First-principles data

## trigonal intermetallic Sc3ZrZn8 (P3m1, #156)
DFT (r2SCAN) results
formation energy: -0.37 eV/atom

## K4ThO4 (C2/m)
DFT (r2SCAN) results
formation energy: -2.24 eV/atom